First-principles data

Within HSE06 hybrid DFT, a Si vacancy near the Si₃N₄/Si(111) interface (7.0 Å into the Si from interface 1, at a site bonded to 4 Si) (remark: one site in one model) is found to have a net spin magnetic moment in charge state +1 of 1 μ_B, a closest Si–Si distance across the vacancy at charge +1 of 3.09 angstrom and a Hirshfeld spin population of the most spin-polarized atom, Si, charge state +1 of 0.38 μ_B.
O interstitial near SiO₂ on both polar faces of Al₀.₂₅Ga₀.₇₅N (0.4 Å into the amorphous SiO2 from interface 2, the N face, (000-1), of Al0.25Ga0.75N against SiO2, bonded to 1 N + 1 Si at charge +1, bonded to 1 Al + 1 Ga + 1 Si at charge -2) was studied in HSE06 hybrid DFT (remark: one site in one model), where its net spin magnetic moment in charge state -1 equals 1 μ_B, its shortest bond length of the O atom, to Si, charge state -1 equals 1.585 angstrom, its partial charge of the oxygen atom from intrinsic atomic orbitals, charge state -1 equals -0.81 e and its Hirshfeld spin population of the most spin-polarized atom, N, charge state -1 equals 0.56 μ_B.
paired Mn_W and O_Se substitutionals at adjacent sites in free-standing monolayer 2H-WSe₂ was studied in HSE06 hybrid DFT (remark: may be a broken-symmetry spin state; such sites, shapes and spins missed their lab check), where its M_tot (spin only, q = 0) equals 1 μ_B, its M_tot (spin only, q = -1) equals 2 μ_B and its M_tot (spin only, q = -2) equals 3 μ_B.
an As dangling bond (backed by two Ga and one As) with O in place of the As near the interface of Al2O3 on As-terminated GaAs(001) (site in GaAs, distance to interface 2 = 1.2 Å, lower (001) face with As termination, next to Al₂O₃) was studied in HSE06 hybrid DFT (remark: one site in one model; the defect moves or rebonds away from this site), where its net spin magnetic moment in charge state +1 equals 1 μ_B, its shortest bond length of the O atom, to Al, charge state +1 equals 1.727 angstrom, its partial charge of the oxygen atom from intrinsic atomic orbitals, charge state +1 equals -0.85 e and its Hirshfeld spin population of the most spin-polarized atom, As, charge state +1 equals 0.59 μ_B.
Within HSE06 hybrid DFT, a regular C-C bond with an added Cl atom near the SiO₂/polar-face 4H-SiC interface (model 4) (1.1 Å into the 4H-SiC from its (0001) silicon-face interface with SiO₂ (interface 1)) (remark: one site in one model; the passivant doesn't stay bonded at the defect; the defect moves or rebonds away from this site) is found to have a net spin magnetic moment in charge state 0 of 1 μ_B, a shortest bond length of the Cl atom, to C, charge state 0 of 1.719 angstrom, a partial charge of the chlorine atom from intrinsic atomic orbitals, charge state 0 of 0.06 e and a Hirshfeld spin population of the most spin-polarized atom, C, charge state 0 of 0.45 μ_B.
an O vacancy near the a-HfO₂/monolayer-WS₂ interface (interface 2, depth 4.3 Å into a-HfO₂, 4 hafnium neighbors) was studied in HSE06+D3(BJ) (remark: one site in one model), where its net spin magnetic moment in charge state +2 equals 0.00 μ_B and its closest Hf–Hf distance across the vacancy at charge +2 equals 3.41 angstrom.
Within HSE06 hybrid DFT, an As vacancy in the interface region of Al₂O₃ on As-terminated In₀.₅Ga₀.₅As(001) (6.8 Å into the In₀.₅Ga₀.₅As from interface 1, the upper As-terminated (001) face of In₀.₅Ga₀.₅As against Al₂O₃, site bonded to 2 Ga + 2 In) (remark: one site in one model) is found to have a net spin magnetic moment in charge state 0 of 1 μ_B, a closest In–In distance across the vacancy at charge 0 of 3.01 angstrom and a Hirshfeld spin population of the most spin-polarized atom, Ga, charge state 0 of 0.35 μ_B.
one Cl atom on free-standing graphene with a divacancy whose 4 rim atoms are replaced by N and O in turn (where it lands) was studied in HSE06-D3(BJ) on r2SCAN+rVV10 geometries, where its magnetic moment from the integrated net spin density equals 1 μ_B.